First-principles data

DD-RSH-CAM gives Bi_Y in YAl₃N₄ in Cm (ordered alloy) a shortest Bi–N separation, defect charge -1 of 2.29 Å and a Bi dopant offset from the lattice site at q = -1 of 0.27 Å.